Computed values

[HSE06 ΔSCF on r2SCAN geometries] amorphous In-Zn-O with In:Zn = 1:5, Zn atom (with a share of the trapped electrons; neighbours O at 1.97, 2.04 and 2.16 Å; nearest metal In at 2.61 Å; 3.68 Å from the defect) at an O vacancy holding one H (charge -1; as H on metal; the missing O was bonded to 2 In and 2 Zn; nearest metals Zn at 1.8 Å, In at 2.3 Å, In at 2.4 Å, Zn at 2.7 Å and Zn at 3.6 Å) (remark: not checked against measurements; a learned potential made the glass; it may ionize in a larger cell; metals trap two of the electrons, and in HSE06 such forms are almost never as stable as charge +1; without the cell's charged background, about 0.2 eV higher per unit of positive charge): Zn 2p BE shift vs. mean Zn BE of the defect-free film = -0.03 eV
[ωB97M-V/SMD//B3LYP-D4] aqueous cleavage of the Si-O bond of Si(OSiH3)2(O⁻)-OSiH3 (a cluster model of SiO2 in an alkali) by HF2⁻, with 3 extra explicit water molecules and 1 M etchant, via an associative route (remark: this method missed its lab check; continuum solvation is poor at so high a charge): gas-phase electronic contribution to the activation free energy at 25 °C = 42.2 kJ/mol, continuum solvation contribution to the Gibbs energy of activation at 25 °C = 8.7 kJ/mol, zero-point correction to the Gibbs free energy barrier at 25 °C = -1.0 kJ/mol, thermal enthalpy component of the free energy barrier at 25 °C = -2.2 kJ/mol, entropic component of the activation free energy (−TΔS, 25 °C) = 3.5 kJ/mol
[DFT (LDA)] AbC BcA parallel bilayer of CdI2-structured PbCl2, sites labeled bottom to top, uppercase for anions and lowercase for cations (remark: not checked against measurements): ΔE_stack vs. AbC AbC = -24.88 meV per unit cell, interlayer spacing d (between the facing atomic planes) = 2.458 Å, interlayer shear mode frequency in the rigid-layer approximation = 22.7 1/cm, rigid-layer breathing mode frequency = 28.7 1/cm
[ωB97M-V//ωB97X-D3(BJ)] the reactant complex of the gas-phase protolysis Al(CH3)2Cl + PH3 → Al(CH3)(PH2)Cl + CH4, singlet (remark: not checked against measurements): ΔH(298 K) relative to separated reactants = -44.8 kJ/mol
[RPBE] single Nb adatom at a close-packed step on vicinal W(110): energy at the lower step edge relative to the terrace = -0.601 eV
[rev-vdW-DF2] interstitial N at the coincidence interface of Si-terminated CoSi2(111) with two sheets of graphene, solute coverage of one atom per 1.10 nm², surface unit cells matched 3:7, relative rotation 10.9°, 0.1% and 0.1% strain on graphene (remark: the same calculation in r2SCAN missed its lab check; an idealized interface, with no sites tried inside the graphene): Rice-Wang embrittlement energy per solute atom, signed negative for embrittlers and positive for cohesion enhancers, solute ending up on the CoSi2 fracture surface = -0.01 eV
[LAK with a full core hole on r2SCAN geometries] amorphous In-Zn oxide (In:Zn = 1:2), O atom (neighbours Zn at 1.93 Å (which has 4 O), Zn at 2.01 Å (5 O), Zn at 2.10 Å (4 O), In at 2.14 Å (5 O); 2.03 Å from the defect) at an O vacancy (charge +2; the missing O was bonded to 2 In and 2 Zn; nearest metals In at 2.4 Å, In at 2.4 Å, Zn at 2.5 Å, Zn at 2.5 Å and Zn at 2.8 Å) (remark: such values missed their lab check; a learned potential made the glass; includes a lasting rearrangement of the glass): change in oxygen K-edge X-ray absorption onset energy from that of the same atom without the defect = 0.19 eV, shift of the intensity-weighted mean energy of the O K-edge absorption vs. the same atom with the defect absent = -0.53 eV
[RPBE//rev-vdW-DF2] elementary step MoO2I2* → MoOI2* + O* on Al-covered Mo(110) with 14.3 preadsorbed Al atoms per nm², slab cell with a surface area of 1.12 nm²: transition-state energy referenced to the vapor-phase reactant = -1.95 eV, change in transition-state energy from the clean surface, with both energies relative to the gas = 1.68 eV
[LC-ωPBE-D3(BJ)/SMD//B3LYP-D4] rupture of the Si–N linkage of Si(NH2)F2-NHSiH3, a molecular model of silicon nitride, by HF together with HCl in aqueous medium, 3 more waters included explicitly, 1 mol dm⁻³ etchant with its components already associated, proceeds associatively (remark: this method missed its lab check; in ωB97M-V/SMD it lies below a neighboring minimum, so is no barrier from that side): relative Gibbs energy of the third transition state (Si-O bond formation, 25 °C, separated reactants = 0) = -45.7 kJ/mol
[DFT-PBEsol] F diffusion along the coincidence interface of Ru(0001) with Si-terminated 3C-SiC(111), 4:3 lattice match, 30° rotation, strains of 1.4% and 1.4% in SiC (remark: the same calculation in r2SCAN missed its lab check; an idealized interface; not relaxed in its magnetic state): minimum activation energy over directions, referenced to bulk diffusion = -0.45 eV, activation energy in the easiest direction minus the bulk value, plus the segregation energy = -3.28 eV
[r2SCAN+rVV10] Hf(NMe2)4 adsorbed on bare β-Si3N4(10-10), adsorbed without dissociation, 0.76/nm² (remark: at best metastable, as a reacted form is lower in r2SCAN+rVV10; a bond of the surface opens): shortest bond from adsorbate Hf to surface N = 2.57 Å, shortest bond from adsorbate N to surface Si = 1.84 Å, largest Hf-N bond length change, adsorbed minus free molecule = 0.212 Å, largest C-N bond length change, adsorbed minus free molecule = 0.051 Å, largest C-H bond length change, adsorbed minus free molecule = 0.016 Å
[HSE06 on r2SCAN geometries] amorphous Ga-Zn oxide (Ga:Zn = 1:1), O atom (bonded to 2 Ga and 1 Zn; 1.93 Å from the defect) at an O vacancy (charge +2; the missing O was bonded to 1 Ga and 3 Zn; nearest metals Ga at 2.2 Å, Zn at 2.7 Å, Zn at 2.8 Å, Zn at 2.8 Å and Zn at 3.1 Å) (remark: such values missed their lab check; a learned potential made the glass; includes a lasting rearrangement of the glass; the sign means little, as η is near 1): ¹⁷O quadrupole coupling constant (C_Q) = -4.55 MHz